First-principles data

## monoclinic Hf4SSe3Te4 (Pm, monoclinic)
PBE0+SOC results
calculated max. energy gap near EF: 0.579 eV
calculated E_gap (HOMO-LUMO): 0.579 eV

## MgP2Zn2, film, in (11-20) orientation,, about 8 Å thick (on the ordered crystal's own axes)
OFR2 results
calculated bandgap: 1.06 eV

## CePtIn (P-62m)
DFT-LDA results
remark: doubtful: the average over energy may be far from the value at the Fermi level itself, and can even change the other way
DOS near EF (about ±0.4 eV): 3.483 states/eV per atom

## hexagonal In3ScZr3(0001) slab (P63/m, hexagonal), 7.3 Å film
DFT (PBEsol) results
work function: 4.13 eV

## hexagonal AsNTi2 (P63/mmc, hexagonal), neutral vacancy on the Ti sublattice, 32-atom cell
r2SCAN meta-GGA results
DOS near EF (about ±0.4 eV): 0.437 states/eV per atom

## monoclinic ordered WSe0.5Te1.5 (Pm, monoclinic), two-dimensional structure, 1 layer
r²SCAN+rVV10 results
DOS near EF (about ±0.2 eV): 0.158 states/eV per atom

## tetragonal BaCu2InS4 (I-42m, tetragonal), neutral antisite In on the Ba sublattice, 32-atom cell
DFT (PBEsol) results
remark: doubtful: the average over energy may be far from the value at the Fermi level itself, and can even change the other way
DOS near EF (about ±0.4 eV): 0.313 states/eV per atom

## NbNi8 (I4/mmm), (100) surface, 11.2 Å film
DFT (PBEsol) results
DOS near EF (about ±0.2 eV): 1.436 states/eV per atom
spin polarisation near the Fermi level: -49.05 %
largest atomic spin magnetic moment: 0.613 μB

## trigonal Au3Cu5Sn8 (P-3m1, trigonal), neutral antisite Au on the Sn sublattice (site 4 of 4), 48-atom cell, from the pure elements
HSE06 hybrid DFT results
remark: doubtful: it includes the strain energy of another functional's geometry
formation energy: 0.24 eV

## orthorhombic AgCu4Ni2Pt (Pmm2, orthorhombic)
HSE06 hybrid DFT results
E_f: 0.06 eV/atom

## Ti2ZnSn (I4/mmm), (100) surface, 8.0 Å film
DFT (PBEsol) results
DOS near EF (about ±0.2 eV): 1.057 states/eV per atom

## TaNbO5 (C2), neutral Nb vacancy, 28-atom cell
optB88-vdW results
total magnetic moment per cell: 1 μB
largest atomic spin magnetic moment: 0.393 μB

## tetragonal Ta3W (P4/mmm, tetragonal), neutral interstitial N, 32-atom cell, W-rich
MACE-MPA-0 (machine-learned potential) results
formation energy: -1.93 eV

## monoclinic MoSi8V2W (P2/m, monoclinic), Bi replacing Si (next to 1 Mo, 5 Si, 2 V and 2 W), 1 in 16
r²SCAN+SOC results
DOS near EF (about ±0.4 eV): 0.293 states/eV per atom

## tetragonal Fe4Pt5(110) slab (I4/mmm, tetragonal), 17.0 Å film
r2SCAN meta-GGA results
E_surf: 2.31 J/m²

## hcp Ni (P63/mmc), Ir substituting for Ni, 1 in 36
DFT (PBEsol) results
remark: doubtful
total magnetic moment per cell: 23.54 μB

## rhombohedral Ag2Br6Tc (R-3, rhombohedral), two-dimensional structure, 2 layers
r2SCAN meta-GGA results
DOS near EF (about ±0.2 eV): 1.118 states/eV per atom

## orthorhombic Ir2Ti(100) slab (Cmmm, orthorhombic), 7.7 Å film
DFT (PBEsol) results
DOS near EF (about ±0.2 eV): 0.884 states/eV per atom

## TaFe2Ni9 (P4/mmm), neutral Ni vacancy (site 1 of 4), 48-atom cell, from the pure elements
r²SCAN+rVV10 results
formation energy: 1.78 eV

## trigonal AgAl3Cu4 (P3m1, trigonal)
EAM (force field) results
stiffness matrix element C44: 26.13 GPa
Poisson's ratio (Hill): 0.372
polycrystalline longitudinal sound velocity: 4.684 km/s
shear sound speed (polycrystalline): 2.115 km/s
ΘD (elastic): 290.6 K

## tetragonal As3Hg4K (P4/mmm, tetragonal)
DFT (PBEsol) results
DOS near EF (about ±0.4 eV): 0.340 states/eV per atom

## orthorhombic FeNTi3(110) slab (Cmcm, orthorhombic), 5.7 Å film
DFT (PBEsol) results
DOS near EF (about ±0.2 eV): 0.876 states/eV per atom

## tetragonal Hf6N7Ti (I4/mmm, tetragonal)
r2SCAN meta-GGA results
E_f: -1.88 eV/atom

## monoclinic Al2GaSb3 (P2, monoclinic), Sn replacing Al (site 1 of 3), 1 in 8
DFT (PBEsol) results
calculated max. energy gap near EF: 0.415 eV
calculated E_gap (HOMO-LUMO): 0.000 eV